Calculated properties

When Ba2AuP (space group R-3m) is calculated with PET-MAD-S 1.6+D3(BJ) (machine-learned potential) (remark: without LO-TO splitting), the maximum zone-center phonon frequency (no LO-TO splitting) is 195 cm⁻¹.

When TaVTi4Ga2 (space group I4/mmm) (+2% biaxial strain in the (001) plane) is calculated with r2SCAN (remark: without LO-TO splitting), the maximum zone-center phonon frequency (no LO-TO splitting) is 277 cm⁻¹.

When Zr3TiS8 (space group R-3m) (at 4 GPa) is calculated with r²SCAN+D3(BJ) (remark: without LO-TO splitting), the maximum zone-center phonon frequency (no LO-TO splitting) is 359 cm⁻¹.

We ran HISS on tetragonal NaBTiO4 (space group #82) (remark: without LO-TO splitting) and found that its maximum zone-center phonon frequency (no LO-TO splitting) is 1027 cm⁻¹.

When hexagonal FeGa2Al6 (space group #189) is calculated with HISS (remark: without LO-TO splitting), the maximum zone-center phonon frequency (no LO-TO splitting) is 323 cm⁻¹.

When rhombohedral Zn2Si (space group #166) is calculated with HSE06 (remark: without LO-TO splitting), the maximum zone-center phonon frequency (no LO-TO splitting) is 384 cm⁻¹.

When cubic FrCsPb2F6 (space group #225) (-1.6% biaxial strain in the (111) plane) is calculated with r2SCAN (remark: without LO-TO splitting), the maximum zone-center phonon frequency (no LO-TO splitting) is 433 cm⁻¹.

When HgZn3SeTe3 (space group Pmm2) is calculated with SevenNet-l3i5 (machine-learned potential) (remark: without LO-TO splitting), the maximum zone-center phonon frequency (no LO-TO splitting) is 183 cm⁻¹.